Simulation summary

## AlGa7As4Sb4 [Pm]
AM05 results
Ga2AsSb–Al2AsSb mixing energy (R3m endmembers as reference): -3.039 meV atom⁻¹